Simulation summary

DFT-r2SCAN gives NbO(PO4) (Pna21) (remark: without LO-TO splitting) a top zone-centre optical mode of 1153 1/cm.